DFT results

With r2SCAN and r2SCAN+rVV10, we obtain for orthorhombic Ca-Mg-Bi compound Ca₂MgBi₂ (Cmc2₁) a low-frequency dielectric constant of 19.2.
With r²SCAN, we obtain for orthorhombic strontium yttrium aluminum oxide (SrYAl₃O₇) (Cmm2) a low-frequency dielectric constant of 10.3.
Calculations on rhombohedral bismuth molybdenum fluoride (BiMoF₆) (R3̄) with r2SCAN+U and HSE06 yield a low-frequency dielectric constant of 8.0.
With r2SCAN and HSE06, we obtain for monoclinic copper molybdenum oxide (Cu₃Mo₂O₁₀) (P2₁/c) a low-frequency dielectric constant of 17.6.
Calculations on triclinic Cu₅O₂(PO₄)₂ (P1̄) with r2SCAN and HSE06 yield a low-frequency dielectric constant of 7.7.
Calculations on K3ScV2O8 (P-3m1) with r²SCAN yield a low-frequency dielectric constant of 12.5.
With r2SCAN+U+rVV10 and HSE06, we obtain for rokühnite (FeCl₂·2H₂O) (remark: has imaginary modes) a low-frequency dielectric constant of 7.4.
Calculations on InS (R3m) with r²SCAN yield a low-frequency dielectric constant of 35.6.